Calculated properties

According to r2SCAN+rVV10, La4Pd3Bi8 (P-4m2) has a theoretical band gap Eg of 0.0 eV.